| Crystal | System | Method | Remark | Stable charge state q at E<sub>F</sub> = E<sub>V</sub> (amorphous InGa<sub>3</sub>Zn<sub>2</sub>O<sub>8</sub>) [e] | Thermodynamically stable charge state for E<sub>F</sub> at the a-InGa<sub>3</sub>Zn<sub>2</sub>O<sub>8</sub> CBM [e] |
|---|---|---|---|---|---|
| copper interstitial close to the amorphous Al<sub>2</sub>O<sub>3</sub>/amorphous InGa<sub>3</sub>Zn<sub>2</sub>O<sub>8</sub> interface | 1.0 Å into the amorphous InGa3Zn2O8 from interface 2, bonded to 4 O at charge +3, bonded to 2 O at charge +1 | TASK | one site in one model; shallow levels aren't counted; includes a wider rearrangement of the stack; the defect moves or rebonds away from this site | 3 | 1 |